When tetragonal ordered In$_{0.8}$Ga$_{0.2}$P [I$\bar{4}$, tetragonal] is calculated with r2SCAN+D3(BJ)-ATM (remark: doubtful: it includes the strain energy of another functional's geometry), the enthalpy of formation is -0.39 eV per atom.
When monoclinic Hf$_{2}$Te$_{3}$SCl$_{4}$ [Cm, monoclinic] is calculated with DFT-LDA (remark: doubtful: it includes the strain energy of another functional's geometry), the enthalpy of formation is -1.32 eV per atom.
We ran PET-OMAD-S (machine-learned potential) on rhombohedral CuAl$_{4}$ [R$\bar{3}$m, rhombohedral] and found that its enthalpy of formation is -0.04 eV per atom.
When orthorhombic GaAlNAs [P222$_{1}$, orthorhombic] is calculated with r2SCAN meta-GGA, the enthalpy of formation is -0.47 eV per atom.
When tetragonal TaW$_{2}$Mo$_{4}$ [I4mm, tetragonal] is calculated with DFT (PBEsol), the enthalpy of formation is -0.07 eV per atom.
When Pd5Al2 [C2/c] is calculated with r2SCAN+SOC (remark: doubtful: it includes the strain energy of another functional's geometry), the enthalpy of formation is -0.68 eV per atom.
We ran r2SCAN meta-GGA on orthorhombic VNiSi [Pnma, orthorhombic] and found that its enthalpy of formation is -0.60 eV per atom.
We ran SG4 on orthorhombic Y$_{2}$GeSb [Cmcm, orthorhombic] (remark: doubtful: it includes the strain energy of another functional's geometry) and found that its enthalpy of formation is -1.03 eV per atom.
We ran DFT (PBEsol) on cubic ordered Mg$_{0.75}$Hg$_{0.25}$Se [P$\bar{4}$3m, cubic] and found that its enthalpy of formation is -0.95 eV per atom.
We ran PET-OMAD-S (machine-learned potential) on monoclinic Sr$_{3}$PbGe$_{2}$Se$_{8}$ [C2, monoclinic] and found that its enthalpy of formation is -1.08 eV per atom.
We ran PBEsol+D3 on tetragonal Al$_{3}$AsSb$_{2}$ [I$\bar{4}$m2, tetragonal] (remark: doubtful: it includes the strain energy of another functional's geometry) and found that its enthalpy of formation is -0.19 eV per atom.
When triclinic W$_{2}$RuSe$_{4}$ [P$\bar{1}$, triclinic] is calculated with HSE06 hybrid DFT, the enthalpy of formation is -0.58 eV per atom.